| Compound | System | Method | Remark | log10(r(Mo(110))/r(bare HfO$_2$)) at 150 °C | log10(r(Mo(110))/r(bare HfO$_2$)) at 250 °C | log10(r(Mo(110))/r(bare HfO$_2$)) at 350 °C |
|---|---|---|---|---|---|---|
| clean Mo(110) versus clean amorphous HfO$_2$ | initial uptake of bis(ethylbenzene)molybdenum with no inhibitor, precursor supplied at 10 Pa | transition-state theory on rev-vdW-DF2//r²SCAN+rVV10 (no better than guessing on published processes) | this method missed its lab check on sticking probabilities; first steps on ideal surfaces, not a film's selectivity; one patch of a glass that a learned potential made; this approach missed its lab check on selectivity; uptake on Mo(110) may be too high; uptake on bare HfO2 is rough | 11.9 | 10.9 | 10.1 |